DFT results

CaPb (Pm-3m)
functional: r²SCAN, from the optical spectrum
ħω_p (Drude): 7.26 eV

Ta3Si2 (P4/mbm, #127)
functional: r²SCAN, from the optical spectrum
ħω_p (Drude): 4.20 eV

SrHgI (P4/nmm, #129)
functional: r²SCAN+rVV10, from the optical spectrum
ħω_p (Drude): 3.43 eV

ordered ScHf1.5Ti3.5N6 (P4/mmm, #123)
functional: r²SCAN, from the optical spectrum
ħω_p (Drude): 6.38 eV